Simulation summary

Q: What does hybrid DFT (HSE06) give for Ag2MgS3SeSi [Cm, monoclinic]?
A: The lowest optical phonon frequency at Γ (imaginary shown as negative) is 49.26 1/cm.

Q: What does hybrid DFT (HSE06) give for MoRuTaW [P4mm, tetragonal] (keeping the TiTaMoRu lattice)?
A: The density of states N(E) averaged over approximately EF ± 0.2 eV is 0.411 states/eV per atom and the Fermi-surface average of vF is 4.609 10⁵ m/s.

Task: estimate the DFT (PBEsol) result for NbZr [P4/nmm, tetragonal].
Answer: density of states N(E) averaged over approximately EF ± 0.2 eV 1.437 states/eV per atom, Fermi-surface average of vF 3.913 10⁵ m/s, direction-averaged Drude plasma frequency 6.161 eV, ab-plane unscreened plasma frequency 6.631 eV, orientation-averaged ρλ product 5.921 10⁻¹⁶ Ω m² and ρλ figure of merit for basal-plane transport 5.069 10⁻¹⁶ Ω m²

Task: estimate the DFT (PBEsol) result for ordered Hf1.5Ti0.5Zr2N [Fmmm, orthorhombic].
Answer: calculated band-gap energy 0.00 eV

Q: What does HSE12+SOC give for MoN2Ti3 [Imma, orthorhombic]?
A: The calculated band-gap energy is 0.00 eV.

Q: What does DFT (r2SCAN) give for Cd2PbSe4Zn [Pm, monoclinic] ((001) in-plane biaxial strain of -2.4%)?
A: The average volume per atom is 27.6 A^3/atom.

Task: estimate the DFT (LDA) result for MgPb2Se4Sn [C2/m, monoclinic] (pressure: 2 GPa).
Answer: average volume per atom 24.4 A^3/atom

Q: What does hybrid DFT (HSE06) give for AgC2Pd [P63/mmc, hexagonal] (keeping the PdAgO2 lattice)?
A: The density of states N(E) averaged over approximately EF ± 0.2 eV is 0.454 states/eV per atom.